DFT (LDA) run on PdSn (Pnma), (010) surface, 6.0 Å film (remark: doubtful: it includes the strain energy of another functional's geometry) finished: surface energy = 1.4 J/m²
PET-OMAD-S (machine-learned potential) run on ordered NbAs0.5P0.5(100) (No. 44), 8.5 Å thin film finished: surface energy = 2.5 J/m²
DFT-PBE run on Ga2NP(11-20) (No. 156), 3.6 Å thin film finished: surface energy = 0.2 J/m²
PET-OMAD-S (machine-learned potential) run on TiN(001), 8.5 Å thin film finished: surface energy = 1.4 J/m²
MACE-MPA-0 (machine-learned potential) run on HfNiGeSi (Pmn21), (100) surface, 5.8 Å film finished: surface energy = 1.4 J/m²
DFT (LDA) run on NiSi2 (Fm-3m), (111) surface, 9.3 Å film (remark: doubtful: it includes the strain energy of another functional's geometry) finished: surface energy = 1.3 J/m²
PET-OMat-S (machine-learned potential) run on wurtzite GaP(10-10), 13.2 Å thin film finished: surface energy = 0.6 J/m² [observed: GaP (F-43m): surface energy = 2.6 J/m² (single crystal, (100) face, indentation bend fracture)]
PET-OMAD-S (machine-learned potential) run on CuBiOTe(100) (No. 129), 6.0 Å thin film finished: surface energy = 0.5 J/m²
SevenNet-0 (machine-learned potential) run on CoCu3(111) (No. 221), 8.2 Å thin film finished: surface energy = 1.4 J/m²
DFT-PBEsol run on Au5Ag(110) (No. 12), 10.9 Å thin film finished: surface energy = 1.3 J/m²
DFT-PBE run on hcp Y(11-20) (No. 194), 9.0 Å thin film (remark: doubtful: it includes the strain energy of another functional's geometry) finished: surface energy = 1.0 J/m²
DFT-PBEsol run on TiNiSi2(100) (No. 31), 3.8 Å thin film finished: surface energy = 1.7 J/m²
PET-OMAD-S (machine-learned potential) run on orthorhombic PdGe(010), 5.3 Å thin film finished: surface energy = 1.3 J/m²
DFT-PBE run on VW2Si6 (Fmmm), (001) surface, 20.4 Å film finished: surface energy = 2.3 J/m²
DFT (LDA) run on ZrGaH3(001) (No. 63), 5.5 Å thin film (remark: doubtful: it includes the strain energy of another functional's geometry) finished: surface energy = 0.9 J/m²
DFT-PBEsol run on TiPdGe(10-10) (No. 189), 15.1 Å thin film finished: surface energy = 2.0 J/m²
DFT-PBEsol run on LaB6(110) (No. 221), 11.7 Å thin film finished: surface energy = 3.0 J/m²
optB88-vdW run on PtPb4 (Ccce), (001) surface, 13.4 Å film finished: surface energy = 0.6 J/m²
DFT-PBE run on ordered In0.5Ga0.5Bi(11-20) (No. 156), 6.9 Å thin film (remark: doubtful: it includes the strain energy of another functional's geometry) finished: surface energy = 0.2 J/m²
rev-vdW-DF2 run on CoNiSi4(11-20) (No. 166), 7.5 Å thin film (remark: doubtful: it includes the strain energy of another functional's geometry) finished: surface energy = 1.7 J/m²
DFT-PBEsol run on ordered Hf0.5Ti0.5N(11-20) (No. 187), 9.1 Å thin film finished: surface energy = 2.9 J/m²
DFT (LDA) run on TiTa3NbC5(010) (No. 44), 6.7 Å thin film (remark: doubtful: it includes the strain energy of another functional's geometry) finished: surface energy = 2.1 J/m²
WC run on fluorite-type Al2Cu(111) (No. 225), 6.6 Å thin film (remark: doubtful: it includes the strain energy of another functional's geometry) finished: surface energy = 1.4 J/m²
MACE-MPA-0 (machine-learned potential) run on Ag2CuSn (Pm), (010) surface, 20.6 Å film finished: surface energy = 0.6 J/m²